Calculated properties

amorphous form of InGaZnO₄, Zn atom (bonded to 4 O; 2.76 Å from the defect) at an O vacancy (charge +2; the missing O was bonded to 1 In, 1 Ga and 1 Zn; nearest metals In at 2.2 Å, Ga at 2.4 Å, Zn at 2.7 Å, Zn at 2.8 Å and In at 3.2 Å) by HSE06 on r2SCAN geometries (remark: such values missed their lab check; a learned potential made the glass) → ⁶⁷Zn C_Q 19.4 MHz